Calculated properties

[PET-OMat-S (machine-learned potential)] rhombohedral Ag12CuNb8Ni3 (R-3m, rhombohedral): shear modulus (Hill average) = 40.98 GPa, Young's modulus (Hill average) = 110.6 GPa, elastic constant C11 = 174.3 GPa, elastic constant C12 = 82.41 GPa, elastic constant C13 = 105.0 GPa, elastic constant C33 = 169.4 GPa